Calculated properties

orthorhombic perovskite LaMnO₃ by r²SCAN → reflectivity difference ΔR between polarisations at λ = 633 nm 1 points, mean interband contribution to Im ε between 800 and 2500 nm 4.1, mean absorption cross section per unit volume of a small sphere in water at wavelengths from 700 to 1350 nm 21.9 μm² per μm³, mean absorption cross section per unit volume of a small sphere in water at wavelengths from 400 to 700 nm 6.2 μm² per μm³
tetragonal Cu₂NaO₄Y (space group I4/mmm) by r2SCAN+U → magnetic moment 0.00 μ_B/atom